DFT results

Formula & Case & Functional & Remark & Arrhenius desorption activation energy of the intact molecule at 250 °C [eV] & log10 of the prefactor of molecular desorption in s⁻¹ at 250 °C & log10 of the rate coefficient for molecular desorption in s⁻¹ at 150 °C & log10 of the rate coefficient for molecular desorption in s⁻¹ at 250 °C & log10 of the rate coefficient for molecular desorption in s⁻¹ at 350 °C \\
\hline
amorphous HfO2 with 6.7 OH per nm² & trichloro(cyclopentadienyl)hafnium adsorbed on a full inhibitor layer of butanethiol (bound by BuSH + OH* → C4H9S* + H2O; 3.3 per nm²), less one molecule per cell,, 1.19 nm² cell & transition-state theory on r²SCAN+rVV10 & not checked against measurements; one patch of a glass that a learned potential made; with estimated vibrations & 1.52 & 18.4 & 0.4 & 3.8 & 6.2 \\